{"formula": "reaction Ru(PhEt)(chd)* + O* → Ru(PhEt)* + cyclo[CH(O)CH2CH2CHCHCH]* on Ru(0001) precovered with 5.0 O per nm²", "case": "1.59 nm² cell, PhEt: ethylbenzene, chd: 1,3-cyclohexadiene", "xc": "optB88-vdW//rev-vdW-DF2", "remark": "the same calculation in rev-vdW-DF2 missed its lab check on clean surfaces' barriers; the barrier may be too high, as the path starts above the reactants' lowest state; the path may rise further; only an estimate, as no saddle converged", "activation barrier from the separately adsorbed reactants [eV]": 2.70}
{"formula": "reaction Ir(hfac)(CO)2* + O* → Ir(hfac)(CO)* + CO2* on Ir(211)", "case": "hfac: hexafluoroacetylacetonate", "xc": "RPBE//rev-vdW-DF2", "remark": "only an estimate, as no saddle converged", "activation barrier from the separately adsorbed reactants [eV]": 1.91}
{"formula": "the reaction Rh(C2H4)2(acac)* + O* → Rh(C2H4)2* + CH3C(O)2CHC(CH3)O* on Rh(211) precovered with 7.9 O per nm²", "case": "1.78 nm² cell, acac: acetylacetonate", "xc": "r2SCAN+rVV10//rev-vdW-DF2", "remark": "the same calculation in rev-vdW-DF2 missed its lab check on clean surfaces' barriers; the surface itself rearranges; the layer rearranges into a higher form than its reference, and a lower one may exist; the barrier may be too high, as the path starts above the reactants' lowest state; only an estimate, as no saddle converged; the slab's lower magnetic state isn't used", "activation barrier from the separately adsorbed reactants [eV]": 2.67}